LDA predicts that the (112̄0) surface plane of RuCuAl₄ in R3̄m (6.1 Å thick layer) has a density of states within about 0.2 eV of the Fermi energy of 0.620 states/eV per atom.